[HSE06] α-As2Te3 in C2/m, monoclinic, Au atom occupying an As lattice site, Wyckoff letter i, multiplicity 4, bonded to 6 Te, mean bond length 2.87 Å (remark: this charge state isn't settled): Au–Te nearest-neighbour bond length for charge +2 = 2.63 Å, Au displacement from the ideal lattice site, charge state +2 = 0.19 Å, Au–Te nearest-neighbour bond length for charge -2 = 2.61 Å, Au displacement from the ideal lattice site, charge state -2 = 1.41 Å